crystal, symmetry, method, result
orthorhombic Ti4Cr2Ge5, #72, DFT (r2SCAN), G-modulus 92 GPa; modulus of elasticity 220 GPa
monoclinic ZnSnO2, #12, r²SCANh, E_form -1.39 eV/atom